{"formula": "Ti2WFe5B2", "sg": "No. 127", "xc": "DFT (r2SCAN)", "worst-axis ρ_0λ [×10⁻¹⁶ Ω m²]": 181}
{"formula": "Sc2Ag4Zn3", "sg": "No. 69", "xc": "DFT (r2SCAN)", "absorption cross section per unit volume of a small sphere in water from 400 to 700 nm [μm²/μm³]": 23, "absorption cross section per unit volume of a small sphere in water from 700 to 1350 nm [μm²/μm³]": 5.6}
{"formula": "C20H14BN", "sg": "No. 4", "xc": "hybrid DFT (HSE06)", "theoretical energy gap [eV]": 2.85}
{"formula": "SrCrHO2", "sg": "No. 123", "xc": "DFT (r2SCAN)", "m_e* [m_e]": 0.52}
{"formula": "Fe2GaCl8", "sg": "No. 8", "xc": "r2SCAN+U+rVV10", "magnetization M [μB/atom]": 0.82}
{"formula": "SrLa4Te5", "sg": "C2/m", "xc": "r2SCAN+rVV10", "absorption cross section per unit volume of a small sphere in water from 400 to 700 nm [μm²/μm³]": 15, "absorption cross section per unit volume of a small sphere in water from 700 to 1350 nm [μm²/μm³]": 24}
{"formula": "MgGa9Al2", "sg": "No. 123", "xc": "DFT (r2SCAN)", "intensity reflection coefficient at 450 nm [%]": 93, "intensity reflection coefficient at 550 nm [%]": 93, "intensity reflection coefficient at 633 nm [%]": 93, "intensity reflection coefficient at 650 nm [%]": 93}
{"formula": "CoPt4Cu2", "sg": "No. 65", "xc": "DFT (r2SCAN)", "density [g/cm^3]": 16.6}
{"formula": "VPdAu", "sg": "I4mm", "xc": "DFT (r2SCAN)", "Pd quadrupolar coupling magnitude [MHz]": 53.7, "frequency of the uppermost Pd NQR line [MHz]": 16.1}
{"formula": "Mn2ZrSnO6", "sg": "No. 146", "xc": "r2SCAN+U", "hole eff. mass (ab plane) [m_e]": 11, "c-axis hole effective mass [m_e]": 4.1}
{"formula": "Sr3AsN", "sg": "Pm-3m", "xc": "r2SCAN+rVV10", "average net Bader charge per Sr atom [e]": 1.37, "average net Bader charge per As atom [e]": -2.09, "average net Bader charge per N atom [e]": -2.03}
{"formula": "CoOs(NH3)6(SCN)6", "sg": "P-1", "xc": "r2SCAN+rVV10", "average net Bader charge per Co atom [e]": 1.31, "average net Bader charge per Os atom [e]": 0.87, "average net Bader charge per C atom [e]": 0.60, "average net Bader charge per N atom [e]": -1.25, "average net Bader charge per H atom [e]": 0.44, "average net Bader charge per S atom [e]": 0.21}
{"formula": "Ba2Au7Zn12", "sg": "No. 174", "xc": "DFT (r2SCAN)", "minimum Au–Zn interatomic distance [Å]": 2.54, "minimum Zn–Zn interatomic distance [Å]": 2.68, "minimum Ba–Zn interatomic distance [Å]": 3.33}
{"formula": "Ba2Sn3S8", "sg": "No. 12", "xc": "r2SCAN+rVV10 shifted to the HSE06 gap", "refractive index at 589 nm for light polarized at 7° to a": 2.52, "refractive index (589 nm, nearly ⊥ ab plane)": 2.60, "b-axis refractive index at 589 nm": 2.60}
{"formula": "LaAuGa5", "sg": "No. 123", "xc": "DFT (r2SCAN)", "imaginary part of the interband dielectric function at 3 eV": 14, "imaginary part of the interband dielectric function at 5 eV": 6.5}
{"formula": "Mn5Co", "sg": "Cmmm", "xc": "DFT (r2SCAN)", "44 component of the elastic stiffness tensor in Voigt notation [GPa]": 103, "55 component of the elastic stiffness tensor in Voigt notation [GPa]": 35.4, "66 component of the elastic stiffness tensor in Voigt notation [GPa]": 106}
{"formula": "Rb3Ac(AsO4)2", "sg": "No. 164", "xc": "DFT (r2SCAN)", "m_e* [m_e]": 0.44}
{"formula": "RbNaCaCl4", "sg": "Imma", "xc": "r2SCAN+rVV10 shifted to the HSE06 gap", "refractive index at 589 nm for light polarized along a": 1.58, "b-axis refractive index at 589 nm": 1.57, "index of refraction for c-polarized light (589 nm)": 1.59}
{"formula": "B-tantalum(V) oxide", "xc": "DFT (r2SCAN)", "average net Bader charge per Ta atom [e]": 3.05, "average net Bader charge per O atom [e]": -1.22}
{"formula": "NaSr2ReN4", "sg": "No. 11", "xc": "hybrid DFT (HSE06)", "theoretical E_g (direct) [eV]": 3.18, "theoretical SOC-corrected band gap [eV]": 3.19, "theoretical minimum direct band gap with spin-orbit coupling [eV]": 3.19}
{"formula": "ZrNb2Co", "sg": "No. 11", "xc": "DFT (r2SCAN)", "intensity reflection coefficient at 450 nm [%]": 56, "intensity reflection coefficient at 550 nm [%]": 62, "intensity reflection coefficient at 633 nm [%]": 65, "intensity reflection coefficient at 650 nm [%]": 64}
{"formula": "potassium tetrafluorogallate", "sg": "No. 62", "xc": "r2SCAN shifted to the HSE06 gap", "long-wavelength index of refraction": 1.41, "ion-clamped dielectric constant": 1.99, "refractive index at a wavelength of 589 nm": 1.42, "static electronic birefringence": 0.008, "optical anisotropy Δn (589 nm)": 0.009, "Abbe no.": 100}
{"formula": "CaAu2Zn", "sg": "No. 166", "xc": "DFT (r2SCAN)", "average net Bader charge per Ca atom [e]": 1.46, "average net Bader charge per Au atom [e]": -0.93, "average net Bader charge per Zn atom [e]": 0.41}
{"formula": "CrPd14Sn", "sg": "No. 123", "xc": "DFT (r2SCAN)", "net magnetization [T]": 0.14, "spin polarization at the Fermi level [%]": 29}